First-principles data

compound & space group & system & theory & remark & result \\
\hline
SiO$_2$ on (110)-oriented Si & - & Si atom (bonded to 3 Si at 2.35 to 2.41 Å; 2.1 Å from the defect's centre; 8.7 Å into the Si from the interface) at a Si vacancy (charge -1; spin moment 1 μB; 8.6 Å into the Si from the interface) in a stack & PBEsol ΔSCF on HSE06 geometries & atoms' shifts narrowly missed their lab check; one small model of the interface; the mean of any spin-split line; the frozen core made Si's shifts 12% too large in test molecules & binding-energy shift of the Si 2p photoemission line from its mean position in the defect-free Si interior -0.81 eV \\
SiO$_2$/4H-SiC (polar faces) & - & Si atom (bonded to 3 C at 1.75 to 1.80 Å; 3.6 Å from the defect's centre; 1.2 Å into the 4H-SiC from the interface at the Si face (0001) of 4H-SiC) at a C dangling bond (backed by three Si, a C adatom over a second-layer C) with N in place of the C (charge 0; 0.3 Å into the amorphous SiO2 from the interface at the Si face (0001) of 4H-SiC) in a stack & HSE06 ΔSCF & atoms' shifts narrowly missed their lab check; one small model of the interface; atoms move off their sites; the frozen core made Si's shifts 12% too large in test molecules & Si 2p XPS chemical shift from the mean binding energy in the defect-free 4H-SiC interior 0.58 eV \\
monoclinic HfO2(001) on amorphous SiO2 & - & Si atom (bonded to 4 O at 1.61 to 1.65 Å; 2.6 Å from the defect's centre; 1.2 Å into the amorphous SiO2 from the interface) at an O vacancy (charge +2; 0.6 Å into the amorphous SiO2 from the interface) in a stack & PBEsol ΔSCF on HSE06 geometries & atoms' shifts narrowly missed their lab check; one small model of the interface; the frozen core made Si's shifts 12% too large in test molecules & Si 2p core-level shift with respect to the mean binding energy in the interior of a-SiO$_2$ without the defect 0.27 eV; initial-state contribution to the Si 2p core-level shift relative to the mean line position inside defect-free amorphous SiO$_2$ 0.76 eV; screening contribution to the Si 2p binding-energy shift with respect to the average inside the a-SiO$_2$ without the defect -0.49 eV \\
4H-SiC & P6$_3$mc & interstitial Ir, 4H polytype, charge -1, atom: Si with 3 C at 1.84 to 2.03 Å and 1 Ir at 2.15 Å, 2.2 Å from the defect & r²SCAN ΔSCF & such values missed their lab check; the frozen core may make Si's shifts 10 to 20% too large & Si 2p core-level shift relative to the same site in the perfect crystal -0.98 eV; Si 2p BE shift referenced to the mean over Si sites in the pristine host -1.00 eV; initial-state component of the silicon 2p XPS chemical shift, referenced to the same crystallographic site in the defect-free host -0.60 eV; final-state term of the Si 2p CLS (referenced to the equivalent site in the defect-free bulk) -0.38 eV \\
SiO$_2$ with an underlying Si$_3$N$_4$ layer & - & Si atom (bonded to 4 O at 1.62 to 1.64 Å; 2.8 Å from the defect's centre; 3.7 Å into the amorphous SiO2 from the other interface) at an O vacancy (charge +2; 5.1 Å into the amorphous SiO2 from the interface) in a stack & r²SCAN ΔSCF on HSE06 geometries & atoms' shifts narrowly missed their lab check; one small model of the interface; the frozen core made Si's shifts 12% too large in test molecules; includes this model's interface dipole & Si 2p core-level shift with respect to the mean binding energy in the interior of a-Si$_3$N$_4$ without the defect 2.89 eV \\
SiO2 on Si0.75Ge0.25(110) strained to Si & - & Si atom (bonded to 1 O at 1.87 Å and 3 Si at 2.34 to 2.38 Å; 2.5 Å from the defect's centre; 0.8 Å into the Si0.75Ge0.25 from the interface) at interstitial H (charge +1; 1.2 Å into the amorphous SiO2 from the interface) in a stack & r²SCAN ΔSCF on HSE06 geometries & atoms' shifts narrowly missed their lab check; one small model of the interface; the frozen core made Si's shifts 12% too large in test molecules & ΔBE (Si 2p, same atom, with defect minus without) 0.71 eV \\